Computed values

r2SCAN meta-GGA run on Mo2SbP in #187 finished: bulk modulus B_0 = 185 GPa
DFT (PBEsol) run on SrWS4 in #88 finished: bulk modulus B_0 = 38 GPa
DFT (PBEsol) run on PbFCl-type SrFI finished: bulk modulus B_0 = 19 GPa
DFT (PBEsol) run on SrAg5 in #191 finished: bulk modulus B_0 = 77 GPa